{"formula": "BrCrI2", "sg": "Cmcm", "xc": "HSE06 hybrid DFT", "remark": "not the ground state; doubtful: it includes the strain energy of another functional's geometry", "relative energy vs. the Ama2 polymorph [meV/atom]": -4.03}